Calculated properties

| Crystal | Case | Method | Remark | Result |
|---|---|---|---|---|
| M-phase (P21/c) HfO$_{2}$ (100) film with 6 layers of metal ions and vacuum on both sides | H$_{2}$O uptake: 2 per 27 Å² per face | PBEsol on r²SCAN+rVV10 geometries | not checked against measurements | ΔE vs. bulk m-phase (P21/c) and free H$_{2}$O at 0 K -64.4 meV per cation |
| free-standing (110) slab of polar orthorhombic (Pca21) Hf$_{0.5}$Zr$_{0.5}$O$_{2}$ with 8 cation layers | polar along c, Hf and Zr ordered in alternate layers, after adsorption of 1 H$_{2}$O on each face of the 37 Å² cell | LDA on r²SCAN+rVV10 geometries | not checked against measurements | ΔE vs. bulk m-phase (P21/c) and free H$_{2}$O at 0 K 272.6 meV per cation; energy of the parent bulk crystal relative to the bulk monoclinic (P21/c) phase 43.9 meV per cation |
| free-standing (010) slab of polar orthorhombic (Pca21) ZrO$_{2}$ with 4 cation layers | polar c axis, coverage of 2 H$_{2}$O per 27 Å² on each face | one-shot HSE06 on r²SCAN+rVV10 orbitals and geometries | not checked against measurements; it may have no barrier to the lower form; only metastable | ΔE vs. bulk m-phase (P21/c) and free H$_{2}$O at 0 K 39.1 meV per cation |